Relaxed structures from a DFT study of these cases:
- C on Ga's site with added H near the interface of Al2O3 on GaN(0001)
- C on Ga's site near the interface of Al2O3 on GaN(0001)

They can include metastable forms and reference structures, such as a clean host or a free molecule. Learned potentials proposed many of the starting structures, and made any amorphous part.

A periodic cell (Al52CGa74H5N75O79, charge +2), relaxed in r2SCAN:
286
Lattice="11.4785 0 0 -0.4415 11.47 0 -0.3313 -0.3754 23.6772" pbc="T T T"
N 3.414 0.887 -0.002
N 5.587 3.244 0
N 0.792 10.095 0.041
N 8.736 2.46 0.125
N 2.518 4.013 0.102
N 7.859 5.504 0.073
N 6.533 0.174 0.246
N 0.332 1.682 0.218
N 10.95 4.792 0.154
N 4.738 6.272 0.203
N 6.964 8.555 0.178
N 3.894 9.366 0.22
N 1.685 7.061 0.255
N 10.037 7.832 0.296
N 9.156 10.886 0.311
Ga 5.153 1.487 0.677
Ga 2.155 2.201 0.708
Ga 7.35 3.742 0.679
Ga 10.471 3.007 0.773
Ga 4.308 4.469 0.763
Ga 1.222 5.253 0.819
Ga 9.573 6.014 0.821
Ga 6.549 6.751 0.787
Ga 3.468 7.575 0.843
Ga 0.339 8.358 0.789
Ga 5.668 9.829 0.832
Ga 2.531 10.63 0.759
Ga 10.97 11.328 0.817
Ga 8.296 0.734 0.851
Ga 8.689 9.078 0.902
N 5.174 1.44 2.681
N 2.104 2.216 2.691
N 10.505 2.964 2.734
N 7.398 3.736 2.695
N 4.3 4.496 2.74
N 0.351 8.333 2.718
N 8.286 0.691 2.785
N 1.223 5.297 2.786
N 9.623 6.041 2.8
N 6.516 6.789 2.763
N 3.402 7.567 2.809
N 8.747 9.075 2.85
N 5.654 9.851 2.779
N 2.512 10.615 2.755
N 10.967 11.349 2.783
Ga 3.415 0.94 3.343
Ga 5.639 3.216 3.329
Ga 6.504 0.188 3.363
Ga 0.355 1.685 3.362
Ga 8.725 2.485 3.367
Ga 2.539 3.991 3.364
Ga 10.938 4.739 3.383
Ga 7.843 5.507 3.361
Ga 4.744 6.279 3.366
Ga 1.616 7.091 3.417
Ga 10.119 7.822 3.41
Ga 6.967 8.566 3.408
Ga 3.873 9.369 3.368
Ga 0.776 10.049 3.429
Ga 9.173 10.888 3.395
N 6.513 0.179 5.317
N 3.371 0.908 5.311
N 0.354 1.624 5.328
N 8.739 2.469 5.329
N 5.638 3.227 5.302
N 2.506 4.041 5.336
N 10.942 4.721 5.339
N 7.888 5.558 5.325
N 3.878 9.368 5.326
N 9.175 10.884 5.344
N 4.697 6.323 5.35
N 10.401 7.907 5.448
N 7.028 8.579 5.361
N 1.402 7.291 5.459
N 0.691 9.758 5.458
Ga 5.165 1.428 5.934
Ga 7.421 3.748 5.945
Ga 4.303 4.498 5.907
Ga 6.528 6.804 5.931
Ga 3.36 7.623 5.923
Ga 8.278 0.686 5.959
Ga 2.083 2.216 5.977
Ga 10.511 2.925 5.978
Ga 1.168 5.315 5.996
Ga 9.684 6.042 5.962
C 0.327 8.325 5.969
Ga 8.818 9.107 5.983
Ga 5.662 9.866 5.952
Ga 2.512 10.576 5.973
Ga 10.93 11.31 6.003
N 0.299 8.34 7.564
N -0.092 -0.093 7.938
N 8.287 0.666 7.91
N 5.167 1.407 7.881
N 2.083 2.229 7.933
N 10.521 2.943 7.936
N 7.423 3.734 7.901
N 4.327 4.438 7.856
N 1.218 5.274 7.948
N 9.655 6.017 7.896
N 6.613 6.796 7.88
N 3.232 7.763 7.865
N 8.748 9.097 7.915
N 5.627 9.867 7.898
N 2.498 10.68 7.901
Ga 8.747 2.437 8.549
Ga 5.668 3.137 8.505
Ga 1.528 7.091 8.5
H 3.818 7.207 8.474
Ga 10.057 7.806 8.502
Ga 6.971 8.62 8.528
Ga 0.767 10.083 8.526
Ga 6.521 0.186 8.558
Ga 3.4 0.966 8.582
Ga 0.346 1.667 8.633
Ga 2.562 3.99 8.556
Ga 10.918 4.723 8.586
Ga 7.94 5.498 8.56
Ga 5.146 5.926 8.605
Ga 3.848 9.497 8.552
Ga 9.181 10.887 8.584
N 5.634 3.25 10.423
N 4.793 6.3 10.4
N 6.987 8.664 10.446
N 6.487 0.246 10.496
N 3.394 0.929 10.527
N 8.743 2.447 10.48
N 2.596 3.983 10.502
N 10.877 4.738 10.544
N 7.823 5.533 10.509
N 1.672 7.047 10.473
N 10.092 7.761 10.461
N 3.855 9.383 10.463
N 0.791 9.996 10.496
N 9.211 10.887 10.515
N 0.346 1.629 10.617
Ga 1.219 5.23 10.994
Ga 7.4 3.713 11.059
Ga 4.362 4.52 11.111
Ga 6.535 6.876 11.1
Ga 3.47 7.596 11.051
Ga 8.784 9.106 11.073
Ga 5.634 9.926 11.079
Ga 8.278 0.665 11.189
Ga 5.146 1.508 11.175
Ga 2.117 2.211 11.209
Ga 10.477 2.921 11.157
Ga 0.333 8.245 11.245
Ga 2.52 10.612 11.189
Ga 9.552 6.029 11.268
Ga -0.51 11.261 11.275
H 8.302 0.592 12.718
O 1.113 5.053 12.819
O 6.585 7.397 12.84
O 3.88 7.498 12.838
O 4.785 1.946 12.934
O 7.319 3.367 12.87
O 4.788 4.786 12.913
O 9.09 8.946 12.889
O 5.31 10.015 12.877
O 1.841 2.473 13.032
O 10.402 3.015 13.076
O 9.044 6.138 13.11
O 0.232 7.85 13.126
O -0.235 10.693 13.056
O 2.539 10.828 13.056
Al 8.148 7.681 13.672
Al 5.611 3.303 13.758
Al 0.517 3.611 13.795
Al 5.287 8.41 13.813
Al 8.73 2.909 13.893
Al 4.031 6.08 13.908
Al 0.848 6.391 13.94
Al 4.134 10.931 13.953
Al 10.571 9.2 14.066
Al 1.129 11.124 14.294
Al 2.851 2.392 14.516
O 8.667 1.334 14.741
O -0.273 5.231 14.818
O 2.439 6.209 14.752
O 6.966 8.644 14.843
Al 9.35 5.742 14.908
O 5.558 0.481 15.007
O 4.128 3.594 14.983
O 5.081 6.889 15.039
O 4.231 9.439 14.967
O 9.651 7.631 15.08
O 3.081 0.716 15.168
O 0.431 0.772 15.173
O 6.67 2.982 15.221
O 8.984 4.03 15.179
O 0.702 9.604 15.21
O 9.441 10.252 15.19
O 1.374 3.136 15.349
Al 10.154 0.507 15.372
Al 7.044 1.178 15.597
O 7.528 5.957 15.625
Al 7.964 9.655 15.939
Al 6.504 7.334 16.119
Al 7.466 4.236 16.283
Al 4.526 0.846 16.502
Al 2.429 6.508 16.504
Al 0.632 1.989 16.638
Al -0.15 5.089 16.636
O 7.275 11.11 16.568
Al 4.337 3.969 16.716
Al 4.072 9.175 16.663
O 10.334 1.467 16.834
O 2.596 8.228 16.842
O 9.731 5.836 16.946
O 0.74 6.547 16.859
Al 0.969 9.081 16.881
Al 9.617 7.618 17.024
O 7.968 8.277 17.069
O 6.161 1.452 17.209
O 3.813 2.368 17.262
O 5.329 8.064 17.345
O 5.918 4.538 17.351
O 3.217 5.216 17.406
O 10.754 8.921 17.427
O 0.021 3.58 17.507
O 3.985 10.767 17.466
O 8.504 3.832 17.768
Al 9.552 2.465 18.032
Al 7.15 0.376 18.091
O 1.527 1.402 18.115
O 1.547 9.854 18.468
Al 9.054 5.369 18.699
O 8.496 1.197 18.772
Al 3.275 2.318 18.947
O 9.689 7.226 18.997
Al 5.068 7.687 19.062
Al 10.267 9.324 19.111
Al 1.532 -0.019 19.203
Al 5.882 4.643 19.178
O 5.906 10.809 19.267
O -0.633 11.038 19.306
Al 0.306 3.489 19.392
O 2.131 3.683 19.366
O 10.7 4.972 19.45
Al 2.923 5.328 19.383
O 4.643 6.019 19.418
O 3.743 8.822 19.433
O 8.678 10.13 19.378
Al 4.092 10.662 19.371
O 10.566 2.212 19.503
O 1.662 6.649 19.454
O 3.393 0.611 19.613
Al 9.863 0.516 19.696
O 4.797 3.281 19.666
O 7.522 5.205 19.709
Al 1.938 8.453 19.652
Al -0.206 6.677 19.824
Al 7.107 9.699 19.888
O 6.484 8.108 19.955
O 0.102 8.515 20.083
O 1.574 -0.275 21.143
O 0.528 3.636 21.329
O 3.036 5.149 21.32
O 3.972 10.626 21.348
O 9.324 0.637 21.433
O 6.723 2.095 21.362
Al 5.227 2.949 21.544
O 2.029 8.65 21.481
O 3.403 2.294 21.581
O 8.955 3.866 21.603
O 5.793 4.777 21.564
Al 7.59 5.133 21.646
O 10.774 6.324 21.569
Al 3.159 0.464 21.68
O 8.006 6.919 21.739
O 7.237 9.762 21.662
O 4.821 7.648 21.777
O 10.023 9.266 21.764
Al 0.467 9.598 21.76
Al 8.34 2.139 21.907
Al 2.228 3.651 21.875
Al 10.601 4.528 21.936
Al 6.621 8.073 21.9
Al 4.468 5.903 22.007
Al 3.651 9.007 22.028
Al 9.614 7.529 22.142
Al 8.764 10.482 22.159
H 6.234 -0.232 22.901
H -0.021 1.272 22.873
H 1.375 6.696 22.912

A periodic cell (Al52CGa74H5N75O79, charge +2), relaxed in r2SCAN:
286
Lattice="11.4785 0 0 -0.4415 11.47 0 -0.3313 -0.3754 23.6772" pbc="T T T"
N 3.42 0.891 0.001
N 5.594 3.248 0.002
N 0.802 10.098 0.043
N 8.742 2.467 0.129
N 2.523 4.016 0.1
N 7.865 5.507 0.074
N 6.538 0.179 0.248
N 0.339 1.687 0.221
N 10.956 4.794 0.157
N 4.746 6.275 0.201
N 6.972 8.56 0.183
N 3.901 9.37 0.219
N 1.692 7.062 0.253
N 10.044 7.834 0.302
N 9.163 10.892 0.318
Ga 5.157 1.493 0.68
Ga 2.162 2.205 0.711
Ga 7.354 3.747 0.685
Ga 10.478 3.011 0.778
Ga 4.313 4.473 0.762
Ga 1.229 5.255 0.821
Ga 9.578 6.014 0.822
Ga 6.555 6.754 0.787
Ga 3.475 7.578 0.84
Ga 0.35 8.36 0.787
Ga 5.673 9.834 0.832
Ga 2.54 10.633 0.76
Ga 10.981 11.332 0.815
Ga 8.299 0.741 0.851
Ga 8.697 9.082 0.906
N 5.179 1.447 2.685
N 2.112 2.219 2.695
N 10.51 2.967 2.741
N 7.401 3.745 2.702
N 4.304 4.5 2.735
N 0.365 8.334 2.716
N 8.288 0.701 2.786
N 1.228 5.3 2.789
N 9.627 6.039 2.803
N 6.523 6.794 2.76
N 3.41 7.57 2.802
N 5.66 9.859 2.779
N 2.522 10.617 2.757
N 10.98 11.353 2.783
N 8.759 9.079 2.861
Ga 3.423 0.942 3.349
Ga 5.639 3.225 3.338
Ga 6.506 0.196 3.365
Ga 0.364 1.69 3.365
Ga 8.726 2.495 3.372
Ga 2.546 3.995 3.369
Ga 10.945 4.742 3.389
Ga 7.844 5.516 3.372
Ga 4.75 6.282 3.365
Ga 1.632 7.093 3.42
Ga 10.137 7.814 3.397
Ga 6.967 8.57 3.401
Ga 3.88 9.367 3.371
Ga 0.789 10.05 3.428
Ga 9.183 10.905 3.376
N 6.513 0.192 5.321
N 3.378 0.906 5.318
N 0.359 1.625 5.332
N 8.736 2.479 5.336
N 5.635 3.24 5.308
N 2.507 4.042 5.337
N 10.942 4.723 5.346
N 7.884 5.574 5.338
N 4.705 6.328 5.331
N 3.892 9.367 5.326
N 9.19 10.913 5.334
N 10.421 7.901 5.446
N 7.042 8.594 5.359
N 1.414 7.293 5.457
N 0.708 9.754 5.46
Ga 5.167 1.447 5.948
Ga 4.301 4.516 5.932
Ga 6.513 6.817 5.949
Ga 8.857 9.127 5.862
Ga 8.274 0.698 5.954
Ga 2.091 2.216 5.98
Ga 10.512 2.925 5.981
Ga 7.413 3.762 5.957
Ga 1.171 5.313 6.004
Ga 9.683 6.036 5.976
Ga 3.378 7.626 5.964
C 0.361 8.313 5.963
Ga 5.668 9.88 5.951
Ga 2.531 10.57 5.981
Ga 10.951 11.309 5.995
H 8.357 8.031 7.644
N 0.377 8.311 7.576
N 8.275 0.652 7.911
N 5.162 1.461 7.893
N 2.079 2.199 7.935
N 10.512 2.929 7.938
N 7.413 3.749 7.907
N 4.306 4.515 7.872
N 9.618 6.02 7.915
N 6.544 6.841 7.905
N 3.434 7.585 7.894
N 8.766 8.957 7.852
N 5.595 9.915 7.9
N 2.518 10.636 7.91
N -0.55 11.335 7.936
N 1.203 5.259 7.953
Ga 5.627 3.241 8.512
Ga 2.566 3.977 8.544
Ga 4.758 6.29 8.494
Ga 1.689 7.053 8.499
Ga 0.786 10.062 8.534
Ga 6.484 0.227 8.577
Ga 3.413 0.942 8.583
Ga 0.342 1.656 8.632
Ga 8.728 2.455 8.551
Ga 10.901 4.718 8.59
Ga 7.842 5.529 8.578
Ga 10.221 7.737 8.553
Ga 6.789 8.64 8.616
Ga 3.832 9.379 8.551
Ga 9.176 10.944 8.609
N 5.625 3.254 10.434
N 4.775 6.321 10.408
N 6.475 0.259 10.516
N 3.389 0.922 10.527
N 8.736 2.44 10.481
N 2.593 3.976 10.493
N 10.872 4.731 10.548
N 7.814 5.537 10.526
N 1.682 7.041 10.484
N 10.106 7.753 10.481
N 6.971 8.673 10.485
N 3.851 9.378 10.473
N 0.79 9.988 10.499
N 9.2 10.861 10.505
N 0.333 1.613 10.612
Ga 1.221 5.223 10.991
Ga 7.388 3.713 11.058
Ga 4.368 4.555 11.079
Ga 6.495 6.85 11.108
Ga 3.479 7.589 11.078
Ga 8.781 9.084 11.079
Ga 5.609 9.946 11.112
Ga 8.267 0.665 11.197
Ga 5.124 1.529 11.186
Ga 2.112 2.21 11.193
Ga 10.473 2.915 11.159
Ga 2.522 10.606 11.189
Ga 9.543 6.013 11.278
Ga 0.354 8.234 11.261
Ga -0.508 11.247 11.277
H 8.353 0.556 12.721
O 1.114 5.042 12.819
O 6.57 7.401 12.846
O 7.317 3.346 12.868
O 4.792 4.794 12.908
O 3.868 7.519 12.875
O 9.082 8.934 12.89
O 5.295 10.035 12.902
O 4.744 1.958 12.957
O 1.836 2.454 13.015
O 10.404 3.011 13.078
O 9.04 6.134 13.118
O 0.234 7.838 13.134
O -0.248 10.679 13.056
O 2.526 10.816 13.056
Al 8.132 7.673 13.677
Al 5.609 3.315 13.759
Al 0.531 3.595 13.792
Al 5.273 8.422 13.829
Al 8.733 2.912 13.897
Al 4.041 6.081 13.912
Al 0.858 6.38 13.941
Al 4.108 10.951 13.982
Al 10.564 9.184 14.076
Al 1.122 11.105 14.291
Al 2.889 2.375 14.471
O 8.674 1.335 14.741
O -0.263 5.229 14.827
O 2.445 6.194 14.755
O 6.962 8.648 14.849
Al 9.359 5.746 14.913
O 5.572 0.488 15.015
O 4.136 3.598 14.983
O 4.227 9.453 14.987
O 3.111 0.697 15.149
O 5.077 6.89 15.06
O 9.652 7.635 15.084
O 0.443 0.758 15.18
O 6.675 2.988 15.221
O 8.984 4.036 15.179
O 0.698 9.584 15.21
O 9.44 10.254 15.191
O 1.404 3.115 15.329
Al 10.163 0.509 15.374
Al 7.055 1.186 15.601
O 7.533 5.966 15.631
Al 7.964 9.659 15.941
Al 6.504 7.339 16.128
Al 7.467 4.243 16.283
Al 4.543 0.853 16.51
Al 2.444 6.514 16.501
Al 0.654 2 16.63
Al -0.134 5.114 16.642
O 7.284 11.116 16.575
Al 4.336 3.972 16.715
Al 4.08 9.185 16.68
O 10.347 1.495 16.821
O 0.746 6.588 16.843
O 9.74 5.843 16.95
O 2.614 8.229 16.852
Al 0.968 9.046 16.878
Al 9.614 7.624 17.029
O 7.968 8.284 17.074
O 6.175 1.463 17.217
O 3.822 2.369 17.264
O 5.918 4.542 17.351
O 3.213 5.216 17.411
O 5.338 8.074 17.358
O 10.749 8.926 17.43
O 0.065 3.602 17.501
O 3.998 10.778 17.48
O 8.511 3.838 17.768
Al 9.551 2.465 18.03
Al 7.157 0.379 18.095
O 1.538 1.405 18.113
O 1.546 9.847 18.464
Al 9.06 5.373 18.701
O 8.507 1.197 18.773
Al 3.282 2.318 18.948
O 9.69 7.226 19.003
Al 5.075 7.692 19.071
Al 10.276 9.334 19.112
Al 1.542 -0.021 19.195
Al 5.887 4.645 19.178
O 5.917 10.815 19.276
O -0.624 11.046 19.305
Al 0.317 3.495 19.385
O 2.143 3.683 19.377
O 10.708 4.976 19.448
Al 2.928 5.332 19.384
O 4.648 6.022 19.421
O 3.749 8.828 19.442
O 8.688 10.136 19.389
Al 4.104 10.668 19.382
O 10.574 2.221 19.493
O 1.663 6.651 19.452
O 3.397 0.612 19.618
Al 9.875 0.524 19.701
O 4.806 3.28 19.669
O 7.527 5.208 19.71
Al 1.942 8.456 19.652
Al -0.205 6.681 19.829
Al 7.117 9.703 19.894
O 6.492 8.112 19.962
O 0.104 8.518 20.088
O 1.581 -0.275 21.144
O 0.532 3.638 21.329
O 3.041 5.155 21.322
O 9.336 0.645 21.438
O 6.73 2.095 21.365
O 3.979 10.631 21.353
Al 5.234 2.951 21.545
O 2.035 8.65 21.482
O 3.411 2.297 21.585
O 8.961 3.869 21.604
O 5.8 4.779 21.566
Al 7.595 5.136 21.646
O 10.778 6.326 21.572
Al 3.163 0.468 21.682
O 8.012 6.922 21.744
O 7.245 9.767 21.668
O 4.829 7.652 21.779
O 10.03 9.27 21.773
Al 0.475 9.6 21.761
Al 8.347 2.144 21.912
Al 2.234 3.654 21.871
Al 10.607 4.529 21.938
Al 6.629 8.078 21.904
Al 4.475 5.905 22.007
Al 3.657 9.01 22.027
Al 9.619 7.532 22.147
Al 8.771 10.487 22.163
H 6.237 -0.225 22.903
H -0.015 1.281 22.876
H 1.383 6.694 22.909

A periodic cell (Al52CGa74H5N75O79, charge +2), relaxed in r2SCAN:
286
Lattice="11.4785 0 0 -0.4415 11.47 0 -0.3313 -0.3754 23.6772" pbc="T T T"
N 3.416 0.884 0.001
N 5.59 3.24 -0.001
N 0.797 10.094 0.045
N 8.738 2.459 0.124
N 2.518 4.01 0.1
N 7.863 5.502 0.069
N 0.335 1.681 0.222
N 10.952 4.791 0.154
N 4.741 6.269 0.199
N 6.968 8.555 0.178
N 3.898 9.365 0.222
N 6.534 0.172 0.251
N 1.688 7.059 0.256
N 10.042 7.83 0.296
N 9.16 10.886 0.312
Ga 5.153 1.486 0.681
Ga 2.158 2.199 0.712
Ga 7.351 3.741 0.679
Ga 10.473 3.007 0.774
Ga 4.309 4.466 0.758
Ga 1.224 5.252 0.818
Ga 9.575 6.013 0.821
Ga 6.553 6.749 0.782
Ga 3.472 7.573 0.841
Ga 0.343 8.357 0.792
Ga 5.671 9.826 0.835
Ga 2.536 10.627 0.763
Ga 10.974 11.326 0.819
Ga 8.298 0.734 0.851
Ga 8.694 9.076 0.901
N 5.171 1.437 2.688
N 2.108 2.211 2.697
N 10.504 2.965 2.734
N 7.397 3.736 2.695
N 4.3 4.492 2.73
N 0.357 8.333 2.723
N 8.286 0.692 2.785
N 1.223 5.296 2.785
N 9.624 6.041 2.801
N 6.521 6.787 2.753
N 3.407 7.564 2.807
N 8.755 9.073 2.848
N 5.659 9.848 2.785
N 2.519 10.61 2.765
N 10.971 11.348 2.787
Ga 5.636 3.217 3.331
Ga 6.505 0.189 3.363
Ga 3.416 0.934 3.355
Ga 0.354 1.687 3.361
Ga 8.723 2.486 3.368
Ga 2.541 3.992 3.363
Ga 10.938 4.741 3.385
Ga 7.843 5.507 3.364
Ga 4.752 6.272 3.357
Ga 1.624 7.089 3.418
Ga 10.126 7.819 3.413
Ga 6.977 8.558 3.403
Ga 3.879 9.36 3.372
Ga 0.781 10.049 3.433
Ga 9.173 10.887 3.392
N 6.51 0.182 5.32
N 3.364 0.887 5.337
N 0.347 1.63 5.326
N 8.733 2.472 5.329
N 5.63 3.225 5.302
N 2.501 4.04 5.331
N 10.936 4.725 5.34
N 7.883 5.559 5.325
N 4.707 6.311 5.321
N 3.897 9.353 5.345
N 9.173 10.886 5.34
N 7.047 8.572 5.354
N 1.412 7.291 5.461
N 10.419 7.906 5.455
N 0.711 9.762 5.474
Ga 5.164 1.433 5.943
Ga 7.412 3.751 5.949
Ga 4.298 4.5 5.919
Ga 6.522 6.801 5.947
Ga 3.375 7.598 5.936
Ga 5.692 9.862 5.929
Ga 8.276 0.691 5.961
Ga 2.075 2.221 5.972
Ga 10.502 2.932 5.981
Ga 1.162 5.314 6
Ga 9.674 6.038 5.973
C 0.349 8.315 5.974
Ga 8.837 9.104 5.975
Ga 2.533 10.544 5.97
Ga 10.923 11.321 5.992
N 0.35 8.318 7.575
N 11.341 -0.07 7.927
N 8.264 0.678 7.911
N 5.157 1.442 7.89
N 2.054 2.253 7.925
N 10.503 2.954 7.936
N 7.407 3.742 7.898
N 4.304 4.481 7.86
N 1.194 5.284 7.949
N 9.606 6.017 7.904
N 6.537 6.811 7.891
N 3.433 7.518 7.873
N 8.802 9.097 7.909
N 5.709 9.872 7.88
N 2.384 10.76 7.924
Ga 8.726 2.456 8.549
Ga 5.638 3.224 8.506
Ga 2.55 4.013 8.542
Ga 4.79 6.22 8.488
Ga 1.649 7.076 8.5
Ga 10.086 7.777 8.505
Ga 7.058 8.588 8.515
Ga 0.644 10.071 8.527
Ga 6.498 0.216 8.571
Ga 3.397 1.061 8.588
Ga 0.325 1.683 8.633
Ga 10.89 4.74 8.587
Ga 7.843 5.521 8.557
Ga 4.203 9.055 8.603
Ga 9.151 10.903 8.586
H 2.839 10.287 8.705
N 5.624 3.253 10.428
N 4.771 6.322 10.4
N 6.989 8.668 10.435
N 3.865 9.366 10.438
N 6.477 0.256 10.504
N 3.388 0.934 10.521
N 8.735 2.453 10.48
N 2.591 3.988 10.492
N 10.867 4.744 10.546
N 7.809 5.539 10.511
N 1.673 7.051 10.481
N 10.09 7.76 10.463
N 0.78 9.996 10.485
N 9.203 10.891 10.516
N 0.337 1.632 10.614
Ga 1.212 5.23 10.99
Ga 7.388 3.723 11.056
Ga 4.369 4.553 11.08
Ga 6.503 6.868 11.077
Ga 3.461 7.568 11.086
Ga 8.785 9.105 11.073
Ga 5.656 9.939 11.096
Ga 8.274 0.677 11.192
Ga 5.137 1.524 11.181
Ga 2.108 2.224 11.199
Ga 10.469 2.929 11.156
Ga 0.328 8.237 11.244
Ga 2.512 10.616 11.172
Ga 9.534 6.029 11.263
Ga -0.52 11.267 11.278
H 8.293 0.587 12.721
O 1.113 5.048 12.817
O 6.562 7.414 12.823
O 4.763 1.941 12.949
O 7.314 3.359 12.867
O 4.782 4.788 12.907
O 3.855 7.516 12.872
O 9.082 8.942 12.888
O 5.286 10.025 12.876
O 1.838 2.464 13.021
O 2.531 10.81 13.032
O 10.402 3.015 13.076
O 9.03 6.14 13.11
O 0.229 7.843 13.124
O -0.241 10.684 13.051
Al 8.126 7.678 13.658
Al 5.608 3.309 13.754
Al 0.523 3.605 13.793
Al 5.271 8.42 13.817
Al 8.729 2.913 13.892
Al 4.033 6.077 13.912
Al 0.851 6.386 13.938
Al 4.112 10.956 13.964
Al 10.562 9.185 14.069
Al 1.123 11.107 14.284
Al 2.872 2.379 14.487
O 8.675 1.337 14.74
O -0.269 5.23 14.821
O 2.438 6.196 14.755
O 6.961 8.647 14.839
Al 9.35 5.749 14.904
O 5.574 0.481 15.01
O 4.133 3.591 14.98
O 5.078 6.893 15.045
O 4.225 9.454 14.971
O 3.107 0.69 15.131
O 9.654 7.634 15.08
O 0.443 0.759 15.176
O 6.673 2.984 15.218
O 8.983 4.037 15.175
O 0.702 9.588 15.205
O 9.441 10.253 15.187
O 1.392 3.119 15.336
Al 10.162 0.507 15.371
Al 7.055 1.183 15.598
O 7.527 5.962 15.625
Al 7.964 9.657 15.933
Al 6.503 7.338 16.119
Al 7.466 4.24 16.28
Al 4.546 0.845 16.505
Al 2.433 6.506 16.504
Al 0.644 1.993 16.632
Al -0.148 5.102 16.638
O 7.284 11.112 16.569
Al 4.336 3.966 16.713
Al 4.075 9.179 16.665
O 10.343 1.479 16.825
O 2.605 8.226 16.842
O 9.731 5.84 16.946
O 0.74 6.566 16.854
Al 0.968 9.061 16.876
Al 9.615 7.623 17.022
O 7.967 8.281 17.065
O 6.173 1.456 17.213
O 3.817 2.36 17.255
O 5.917 4.536 17.348
O 5.333 8.069 17.347
O 3.214 5.211 17.407
O 10.751 8.924 17.426
O 0.042 3.59 17.5
O 3.992 10.77 17.47
O 8.508 3.833 17.765
Al 9.554 2.464 18.028
Al 7.157 0.375 18.091
O 1.536 1.4 18.111
O 1.547 9.847 18.463
Al 9.055 5.371 18.697
O 8.504 1.196 18.77
Al 3.273 2.312 18.939
O 9.689 7.228 18.998
Al 5.071 7.688 19.063
Al 10.272 9.326 19.11
Al 1.538 -0.024 19.198
Al 5.883 4.641 19.176
O 5.912 10.81 19.269
O -0.627 11.039 19.304
Al 0.31 3.493 19.386
O 2.136 3.679 19.367
O 10.703 4.974 19.443
Al 2.926 5.325 19.382
O 4.645 6.018 19.417
O 3.746 8.823 19.436
O 8.684 10.131 19.382
Al 4.099 10.662 19.375
O 10.573 2.214 19.494
O 1.665 6.647 19.452
O 3.395 0.608 19.613
Al 9.871 0.518 19.697
O 4.798 3.277 19.662
O 7.523 5.205 19.707
Al 1.941 8.452 19.652
Al -0.205 6.677 19.823
Al 7.113 9.699 19.889
O 6.487 8.108 19.956
O 0.105 8.514 20.084
O 1.578 -0.278 21.143
O 0.529 3.637 21.326
O 3.039 5.147 21.319
O 9.331 0.639 21.433
O 6.726 2.093 21.359
O 3.976 10.626 21.351
Al 5.229 2.946 21.541
O 2.033 8.647 21.482
O 3.406 2.291 21.583
O 8.958 3.864 21.6
O 5.795 4.774 21.562
Al 7.592 5.131 21.644
O 10.776 6.322 21.567
Al 3.161 0.462 21.681
O 8.009 6.919 21.739
O 7.242 9.762 21.663
O 4.825 7.647 21.777
O 10.028 9.265 21.767
Al 0.472 9.596 21.762
Al 8.343 2.138 21.907
Al 2.23 3.648 21.872
Al 10.603 4.526 21.936
Al 6.625 8.073 21.9
Al 4.471 5.901 22.005
Al 3.655 9.006 22.029
Al 9.617 7.528 22.142
Al 8.769 10.483 22.159
H 6.232 -0.234 22.906
H -0.017 1.271 22.877
H 1.377 6.695 22.912
